Simulation summary

1. NaGeI3 (R3m, rhombohedral): HSE06@PBE calculated smallest direct gap 1.455 eV
2. iron tantalum oxide (FeTaO4) (P21/c, monoclinic): LAK (remark: not the ground state; doubtful: it includes the strain energy of another functional's geometry) formation energy -2.63 eV per atom
3. indium aluminum nitride (InAlN2) (R3m, rhombohedral), uniaxial strain ε = -1.6% along [0001]: DFT-PBE mean transverse strain 0.382 %
4. cubic TiBaO3, uniaxial strain ε = +3% along [111]: DFT (r2SCAN) energy relative to the unstrained cell 10.75 meV/atom, uniaxial stress, positive in tension 9.125 GPa
5. tantalum nickel germanide (TaNiGe) (P4/nmm, tetragonal): DFT-PBE formation energy -0.09 eV per atom
6. lead silver oxide (PbAg2O2) (I41/amd, tetragonal): DFT-PBEsol (remark: without LO-TO splitting) highest zone-center phonon 520 cm⁻¹
7. tin germanide (Sn5Ge) (Cm, monoclinic), +1.2% equibiaxial strain in (010): GFN1-xTB (tight binding) energy relative to the unstrained cell 2.007 meV/atom, mean in-plane stress, positive in tension 0.757 GPa
8. Mn2CoNi intermetallic (P2/m, monoclinic), +1.2% equibiaxial strain in (001): DFT-PBEsol density of states within about 0.2 eV of the Fermi level 1.690 states/eV per atom, mean Fermi velocity 2.486 10⁵ m/s, energy relative to the unstrained cell 5.892 meV/atom, mean in-plane stress, positive in tension 7.408 GPa
9. In4As3P (P-43m, cubic), uniaxial strain ε = +1.5% along [001]: DFT-PBE density 5.163 g/cm³, mean distance to the nearest neighbour 2.630 Å, shortest distance from In to its first shell of neighbours 2.607 Å, longest distance from In to its first shell of neighbours 2.669 Å, mean transverse strain -0.523 %
10. β-AlCo, -1% equibiaxial strain in (001): DFT (LDA) calculated band gap 0.00 eV; vs measured: unstrained AlCo (Pm-3m): band gap 0 eV (metallic, no gap)
11. In5P4As (I-4m2, tetragonal), +1.5% equibiaxial strain in (001): DFT (r2SCAN) volume 26.6 Å³ per atom
12. silver bismuth selenide (AgBiSe2) (R-3m, rhombohedral): PBE0 calculated smallest direct gap 2.952 eV